Within HISS, C on Si's site near the interface of nitrided SiO2 on the polar faces of 4H-SiC (1.1 Å into the 4H-SiC from interface 2, the C face, (000-1), of 4H-SiC against nitrided SiO2, at a site bonded to 2 C + 2 N) (remark: one site in one model; includes a wider rearrangement of the stack; the same calculation in HSE06 missed its lab check) is found to have an ε(0/-1) − E_VBM, 4H-SiC of 1.80 eV.